DFT results

Q: What does MACE-MPA-0 (machine-learned potential) give for V2RhNi8 (C2/m, #12)?
A: The formation energy is -0.18 eV/atom.

Task: estimate the optB88-vdW result for Ag2CoGeSe4 (Pmn2_1, #31) (remark: not the ground state; doubtful: it includes the strain energy of another functional's geometry).
Answer: formation energy -0.10 eV/atom

Q: What does MACE-MPA-0 (machine-learned potential) give for Y2Ag2HfZrS8 (C2/m, #12)?
A: The formation energy is -1.45 eV/atom.

Q: What does HSE06+D3(BJ) give for C3H5N3O8 (Cmc21)?
A: The formation energy is -0.27 eV/atom.

Task: estimate the MS-PBEl result for Co5Al (P-62m, #189) (remark: doubtful: it includes the strain energy of another functional's geometry).
Answer: formation energy -0.12 eV/atom

Q: What does MACE-MPA-0+D3(BJ) (machine-learned potential) give for Ba2ScTaO6 (Pmm2, #25)?
A: The formation energy is -3.36 eV/atom.

Q: What does rev-vdW-DF2 give for Hf4SiC5 (R3m)?
A: The formation energy is 0.20 eV/atom.

Task: estimate the SevenNet-0 (machine-learned potential) result for IrPd (I41/amd).
Answer: formation energy 0.14 eV/atom

Q: What does SevenNet-l3i5 (machine-learned potential) give for Mg2CuAl (P6_3/mmc, #194)?
A: The formation energy is -0.09 eV/atom.

Q: What does r2SCAN give for KZr2PbO6 (C2/c, #15)?
A: The formation energy is -2.67 eV/atom.

Task: estimate the PET-OMAD-S (machine-learned potential) result for B3Al4As6P (Imm2, #44).
Answer: formation energy -0.11 eV/atom

Task: estimate the LDA result for BaBi (P-6m2, #187).
Answer: formation energy -0.90 eV/atom

Q: What does LDA give for CrCo4Al3 (P4/mmm)?
A: The formation energy is -0.44 eV/atom.

Q: What does HSE06 give for CaPb4Se5 (I4/m, #87)?
A: The formation energy is -0.92 eV/atom.

Task: estimate the r2SCAN result for Mg3Y3PtAuAl (P-6).
Answer: formation energy -0.72 eV/atom

Q: What does LDA give for ZrS5 (Cmcm, #63) (remark: doubtful: it includes the strain energy of another functional's geometry)?
A: The formation energy is -0.88 eV/atom.

Task: estimate the SevenNet-0 (machine-learned potential) result for PdCuSbSeS (Cmc2_1, #36).
Answer: formation energy -0.34 eV/atom

Task: estimate the PBEsol+SOC result for ThPb (Pm-3m, #221).
Answer: formation energy -0.30 eV/atom

Q: What does PBEsol give for CaCoF5 (C2/m)?
A: The formation energy is -2.66 eV/atom.

Q: What does N12 give for PtPd2Cu9 (I4/mmm, #139) (I4/mmm ordering, 56% unlike pairs) (remark: doubtful: it includes the strain energy of another functional's geometry)?
A: The formation energy is -0.13 eV/atom.

Task: estimate the PET-MAD-S 1.6 (machine-learned potential) result for TaV2C2 (Immm).
Answer: formation energy -0.66 eV/atom

Q: What does PBEsol give for FeBi2O6 (Pnnm)?
A: The formation energy is -1.16 eV/atom.

Task: estimate the r2SCAN+rVV10 result for RuPtNi2Ge2 (P4mm, #99) (remark: doubtful: it includes the strain energy of another functional's geometry).
Answer: formation energy -0.26 eV/atom

Task: estimate the r2SCAN+D3(BJ) result for GaS2 (P-1, #2).
Answer: formation energy -0.63 eV/atom

Q: What does PET-OMat-S (machine-learned potential) give for Hf2CoIr2NiAl2 (P-4m2)?
A: The formation energy is -0.80 eV/atom.

Q: What does r2SCAN+rVV10 give for Ta2MoS4Se2 (P-6m2, #187)?
A: The formation energy is -1.08 eV/atom.

Task: estimate the r2SCAN+rVV10 result for Pd5ZnAl2 (Cmmm, #65) (remark: doubtful: it includes the strain energy of another functional's geometry).
Answer: formation energy -0.74 eV/atom

Q: What does HSE06 give for B6As5Sb (Pm) (remark: doubtful: it includes the strain energy of another functional's geometry)?
A: The formation energy is -0.02 eV/atom.

Task: estimate the rSCAN result for TiVF6 (I4/mmm, #139) (remark: doubtful: it includes the strain energy of another functional's geometry).
Answer: formation energy -3.53 eV/atom

Q: What does optPBE-vdW give for MnCo4Ga5 (P4/mmm, #123) (remark: doubtful: it includes the strain energy of another functional's geometry)?
A: The formation energy is -0.19 eV/atom.

Q: What does r2SCAN give for ZrMnPt2 (Pmmm, #47) (remark: not the ground state)?
A: The formation energy is -0.82 eV/atom.

Q: What does HSE06 give for ZrPt3Se6Te2 (P3m1, #156) (remark: doubtful: it includes the strain energy of another functional's geometry)?
A: The formation energy is -0.73 eV/atom.